Simulation summary

formula  space group  case  functional  remark  result  experiment
AuBa₂  No. 164  +4.5% shear strain between [11-20] and [0001]  r2SCAN  -  average distance from each atom to its closest neighbor 3.258 Å; shortest Au–neighbor distance in the first coordination shell 3.258 Å; d_max from Au to its first coordination shell 3.279 Å  -
SiGe₇  No. 115  at 8 GPa  LDA  -  min. optical phonon freq. at Γ (imag. as negative) 51.95 cm⁻¹  -
Hf3VCN3  Pmmm  -  SCAN+rVV10  doubtful  density of states within about 0.2 eV of the Fermi energy 0.253 states/eV per atom; maximum local spin moment 2.127 Bohr magnetons  -
ZnMg₃O₂S₂  No. 25  -  HSE06  -  density 3.564 g/cm^3; average distance from each atom to its closest neighbor 2.124 Å; lattice parameter along the a axis 3.531 Å; length of lattice vector b 4.001 Å; c 7.729 Å; average distance from Mg to the nearest atom 2.010 Å  -
MgSrO₂  No. 152  -  r²SCAN+D3(BJ)-ATM  -  ΔHf -2.89 eV/atom  -
ZrYB₄  No. 191  2 + 2 superlattice  PBEsol  -  bulk resistivity at room temperature 14.4 micro-ohm cm  -
MgGeO₃  No. 11  -  SevenNet-0+D3(BJ) (machine-learned potential)  -  ΔHf -2.21 eV/atom  MgGeO3 (phase not stated): formation enthalpy -1208.3 kJ/mol, or -2.5046 eV/atom (298 K)
AuLa₂Si₃  No. 187  -  WC  -  theoretical band-gap energy 0.00 eV  -